crystal & space group & theory & remark & energy of mixing from PbMoO4 and SrMoO4 in the I41/a structure [meV/atom] \\
\hline
tetragonal SrPbMo2O8 & I-4 & HSE06 & doubtful: it includes the strain energy of another functional's geometry & -0.417 \\